Cd3ZnS3Se (space group Amm2, #38)
functional: LDA
CBM effective mass: 0.09 m_0

Y2O2Te (space group I4/mmm)
functional: EV93
CBM effective mass: 1.70 m_0

Pb2MoWO8 (space group I-4, #82)
functional: AM05
CBM effective mass: 1.03 m_0

BaHfAsPO8 (space group Cm, #8), +2.4% isotropic strain within the (100) plane
functional: PBEsol
remark: doubtful
CBM effective mass: 0.73 m_0

C8H8OS2 (space group P-1, #2), +1.5% isotropic strain within the (001) plane
functional: r2SCAN+D3(BJ)
CBM effective mass: 4.87 m_0

Cu3AgTiTe4 (space group I222, #23), -0.8% isotropic strain within the (001) plane
functional: GLLB-SC
CBM effective mass: 0.78 m_0

SrPb2Te3 (space group P-3m1, #164), fixed SrSn2Te3 cell
functional: r²SCAN
CBM effective mass: 0.20 m_0

RbCoS2 (space group R-3m, #166)
functional: TASK
CBM effective mass: 0.56 m_0

RbAg3S2 (space group C2/m, #12)
functional: SCAN
CBM effective mass: 0.23 m_0

CaPbSeS (space group P4mm, #99)
functional: PBEsol
CBM effective mass: 0.12 m_0

HfCSi2O8 (space group P3, #143)
functional: rSCAN
CBM effective mass: 0.66 m_0

Cd3SnSi2O8 (space group C2/m, #12)
functional: PBEsol+U
CBM effective mass: 0.65 m_0

Cd2SiTe4 (space group I-42m, #121)
functional: HSE06
CBM effective mass: 0.18 m_0

BaSrIn4O8 (space group P1, #1)
functional: r²SCAN
CBM effective mass: 0.28 m_0

K3SbO4 (space group P-43n, #218), under biaxial strain of -4.5% in the (001) plane, other dimensions fixed
functional: BLYP+D3
CBM effective mass: 0.49 m_0

Pb6STe5 (space group C2/m, #12), -2% isotropic strain within the (010) plane
functional: PBEsol
remark: doubtful: the gap is so narrow that the bands may be inverted
CBM effective mass: 0.11 m_0

Si2H7NS (space group Cc, #9), +0.75% isotropic strain within the (001) plane
functional: r2SCAN+rVV10
CBM effective mass: 0.60 m_0

LuCoGaO4 (space group Cm, #8), under 3 GPa
functional: r2SCAN+rVV10
CBM effective mass: 0.40 m_0

Ag2SnCl6 (space group R-3, #148), -2% isotropic strain within the (0001) plane
functional: rev-vdW-DF2
CBM effective mass: 0.49 m_0

CdB2O4 (space group I4/m, #87), fixed MgB2O4 cell
functional: PBEsol
CBM effective mass: 0.54 m_0

Pb3GeTeSSe2 (space group C2/m, #12)
functional: r²SCAN
CBM effective mass: 0.17 m_0

4H-SiC, shear strain of +2.4% between the [1-100] and [0001] directions
functional: r²SCAN
remark: doubtful
CBM effective mass: 0.35 m_0
expt.: unstrained SiC (4H, P63mc): electron mass 0.4 m_e (per valley with 3 valleys, used for Richardson constant on (0001))

C6H2I2N2O (space group P212121, #19)
functional: r2SCAN+D3(BJ)
remark: doubtful
CBM effective mass: 5.76 m_0

NaLi2IrH6 (space group P-3m1)
functional: SG4
CBM effective mass: 0.57 m_0

Cs2AgBr7 (space group I4/mmm, #139), fixed Rb2AgBr7 cell
functional: HSE06
CBM effective mass: 0.33 m_0

RbTaCl6 (space group R-3m)
functional: r²SCAN
CBM effective mass: 1.82 m_0

TiPtSn2S8 (space group P2/m, #10)
functional: r2SCAN+D3(BJ)
remark: doubtful
CBM effective mass: 0.97 m_0

Sc2Al3BN6 (space group R3, #146), +3% isotropic strain within the (0001) plane
functional: PBEsol
CBM effective mass: 0.97 m_0

MgPb2Sn2Te5 (space group R3m, #160)
functional: mBEEF
CBM effective mass: 0.15 m_0

CdPb4S5 (space group I4/mmm), on the lattice of CdPb4Se5
functional: HSE06
CBM effective mass: 0.28 m_0

Sr3Sc2O5Te (space group P4/mmm, #123)
functional: PBEsol
CBM effective mass: 0.46 m_0

AlBiO3 (space group C2/m, #12)
functional: mBJ
CBM effective mass: 0.78 m_0